Calculated properties

We ran HSE06 on ScY2AlO6 (C2/m) and found that its average Y-site bond length (5 nearest neighbors) is 2.292 Å.